Computed values

[r²SCAN + spin-orbit coupling] cubic SrSnO3 [Pm-3m], electrons: Seebeck coefficient S at T = 600 K and doping concentration 1e+18 cm⁻³ = -394 uV/K, Seebeck coefficient S at T = 600 K and doping concentration 1e+19 cm⁻³ = -205 uV/K, Seebeck coefficient S at T = 600 K and doping concentration 1e+20 cm⁻³ = -66 uV/K
[r²SCAN + spin-orbit coupling] AgSbTeO6 [No. 163], conduction electrons (remark: The undoped crystal's own electrons and holes change the coefficient by 10 μV/K or more up to 10¹⁸ per cm³ at 600 K and up to 10¹⁹ at 900 K, and the second set's often at heavier doping and lower temperature too. Those values hang on the gap, and on giving electrons and holes the same relaxation time. r2SCAN usually makes a gap too narrow. HSE06 gives these bands a gap of 1.85 eV): Seebeck coefficient S at T = 600 K and doping concentration 1e+18 cm⁻³ = -425 uV/K, Seebeck coefficient S at T = 600 K and doping concentration 1e+19 cm⁻³ = -255 uV/K, Seebeck coefficient S at T = 600 K and doping concentration 1e+20 cm⁻³ = -94 uV/K
[HSE06 + spin-orbit coupling] BaAg2SnSe2S2 [No. 5], hole carriers: Seebeck coefficient S at T = 600 K and doping concentration 1e+18 cm⁻³ = 474 uV/K, Seebeck coefficient S at T = 600 K and doping concentration 1e+19 cm⁻³ = 280 uV/K, Seebeck coefficient S at T = 600 K and doping concentration 1e+20 cm⁻³ = 112 uV/K
[r²SCAN + spin-orbit coupling] ordered BaHf0.5Zr0.5S3 [No. 225], hole carriers (remark: The undoped crystal's own electrons and holes change the coefficient by 10 μV/K or more up to 10¹⁹ per cm³ at 900 K, and the second set's often at heavier doping and lower temperature too. Those values, of which some even have their sign reversed, hang on the gap, and on giving electrons and holes the same relaxation time. r2SCAN usually makes a gap too narrow. HSE06 gives these bands a gap of 1.25 eV): Seebeck coefficient S at T = 600 K and doping concentration 1e+18 cm⁻³ = 710 uV/K, Seebeck coefficient S at T = 600 K and doping concentration 1e+19 cm⁻³ = 521 uV/K, Seebeck coefficient S at T = 600 K and doping concentration 1e+20 cm⁻³ = 325 uV/K, Seebeck coefficient S at T = 600 K and doping concentration 1e+21 cm⁻³ = 140 uV/K